Computed values

Calculations on the TiGeSi(010) surface [C2/c] (film thickness 8.3 Å) with SevenNet-0 (machine-learned potential) yield a surface formation energy of 1.07 J/m².
Calculations on the (100) surface of SnGeO4 [I-4m2] (7.8 Å film) with HSE06@PBE yield a calculated electronic band gap of 3.27 eV.
Calculations on the (100) surface of PdNiGe2 [Pmn21] (7.0 Å film) with GGA-PBEsol yield a nearest-neighbor distance averaged over all atoms of 2.366 Å, a film thickness (nucleus to nucleus) of 5.251 Å and a min. internuclear distance of 2.290 Å.
With GGA-PBEsol, we obtain for a neutral As vacancy defect (site 1 of 2) in Ga₄As₃Sb [Amm2] (32-atom supercell) an average outward relaxation of the first-neighbor shell around the defect of -0.205 Å and a maximum change in position of a host atom of 1.050 Å.
Calculations on the InGa₄Sb₅(112̄0) surface [R3m] (film thickness 6.7 Å) with GGA-PBE yield a valence band maximum below the vacuum level of 4.60 eV.
Calculations on the InAlSb₂(112̄0) surface [P3m1] (film thickness 4.5 Å) with optB88-vdW yield a surface formation energy of 0.44 J/m².
Calculations on a neutral Si vacancy defect (site 5 of 5) in GeSi₅N₈ [Pm] (28-atom supercell, referenced to the pure elements) with GGA-PBE yield a ΔEf of 11.10 eV.
Calculations on LiCuClBr [P3m1] with HSE yield a calculated lowest direct band-gap energy E_dir of 3.200 eV.
With GGA-PBEsol, we obtain for Sc2O3 [R3m] an a-axis length of 3.383 Å, a unit-cell parameter c of 18.20 Å, a theoretical density of 3.809 g/cc, a nearest-neighbor distance averaged over all atoms of 2.038 Å and a min. internuclear distance of 1.964 Å. Experiment gives Sc2O3 (cubic, Ia-3) a density of 3860 kg/m³, or 3.86 g/cm³.
Calculations on a neutral Lu-on-Fe antisite in LuFe2 [Fd-3m] (24-atom cell) with GGA-PBEsol yield an average DOS within approximately ±0.4 eV of the Fermi level of 0.946 states/eV per atom, a spin polarization near the Fermi level of -6.20 %, a total magnetic moment per cell of 18.99 μ_B and a maximum site-projected spin moment of 1.662 μ_B.
Calculations on a neutral Si vacancy defect (next to 2 C) in disilicon carbide (Si₂C) [Imm2] (30-site supercell, μ_Si at the Si-rich limit) with PBE+D3 (remark: doubtful: it includes the strain energy of another functional's geometry) yield a ΔEf of 0.46 eV.
Calculations on a neutral W vacancy defect (site 4 of 4) in W₄SeTe₇ [P3m1] (36-atom supercell) with rVV10 yield a calculated energy gap between occupied and unoccupied states of 0.000 eV.
Calculations on Sc3In2GaN6 [C2/m] with GGA-PBEsol yield a formation energy from the elements of -0.95 eV/atom.
With MACE-MPA-0 (machine-learned potential), we obtain for La₂IrAgSb₂ [R3m] a Voigt–Reuss–Hill shear modulus of 23.81 GPa, a Young's modulus E in the Hill approximation of 63.74 GPa, a C11 of 119.1 GPa, a C12 of 50.69 GPa, a C13 of 52.99 GPa and a C33 of 66.94 GPa.
Calculations on the Ca₂Pd₂Ge(100) surface [Fdd2] (film thickness 7.4 Å) with GGA-PBE (remark: doubtful: it includes the strain energy of another functional's geometry) yield a surface formation energy of 1.08 J/m².
Calculations on a neutral Fe vacancy defect in diiron boride (Fe₂B) [I4/mcm] (24-atom supercell) with GGA-PBEsol yield an average outward relaxation of the first-neighbor shell around the defect of -0.035 Å and a maximum change in position of a host atom of 0.152 Å.
Calculations on a neutral Na interstitial in Na5Cd2As3 [I4/mmm] (30-atom cell, from the pure elements) with r²SCAN yield a ΔEf of 0.59 eV.
Calculations on a neutral lattice vacancy in germanium (Ge) (32-atom supercell) with GGA-PBE yield a maximum site-projected spin moment of 0.000 μ_B.
Calculations on NiIr [P4/mmm] with GGA-PBE yield an average DOS within approximately ±0.4 eV of the Fermi level of 1.406 states/eV per atom.
With GGA-PBEsol, we obtain for LiHg₃ [P6₃/mmc] a volume of 20.2 A^3/atom.
With MACE-MPA-0 (machine-learned potential), we obtain for Ru₃NiPt₂Al₆ [Cmmm] a volume of 13.6 A^3/atom.
Calculations on GaInO₃ [R3̄] with r²SCAN yield a formation energy from the elements of -1.93 eV/atom.
With SCAN, we obtain for the chalcopyrite-type zinc tin antimonide(110) surface (film thickness 4.4 Å) a valence band maximum below the vacuum level of 4.83 eV.
With GGA-PBEsol, we obtain for the (010) surface of lead sulfite (PbSO₃) [P2₁/m] (film thickness 8.0 Å) a nearest-neighbor distance averaged over all atoms of 1.736 Å, a film thickness (nucleus to nucleus) of 7.590 Å and a min. internuclear distance of 1.519 Å.
Calculations on the CoNi₂(0001) surface [P3̄m1] (film thickness 18.0 Å) with vdW-DF yield a net magnetic moment μ of 1.00 Bohr magnetons per atom.
With GGA-PBE, we obtain for the (100) surface of Fe3PtNi2 [Cmmm] (5.5 Å film) a calculated electronic band gap of 0.00 eV.
With GGA-PBEsol, we obtain for a neutral Si vacancy in YAlSi [Cmcm] (36-atom cell) an average DOS within approximately ±0.4 eV of the Fermi level of 0.333 states/eV per atom.
With GGA-PBEsol, we obtain for a neutral O vacancy in antiperovskite Ca3SnO [Pm-3m] (35-atom cell, from the pure elements) a ΔEf of 6.77 eV.
With PBE+D3(BJ), we obtain for an ultrathin sheet of SnCuO₂ [P4mm] (1 monolayer) a formation energy from the elements of -0.71 eV/atom.
With Stillinger-Weber (force field), we obtain for Cd₄HgSTe₄ [Imm2] a bulk elastic modulus of 47 GPa.
With GGA-PBE, we obtain for the (0001) surface of δ-Pd2Al3 [P-3m1] (20.9 Å film) a surface formation energy of 1.42 J/m².
Calculations on a neutral W-on-Ta antisite defect in Ta₂W₂CN₃ [Cmm2] (32-atom supercell) with WC yield an average DOS within approximately ±0.4 eV of the Fermi level of 0.273 states/eV per atom.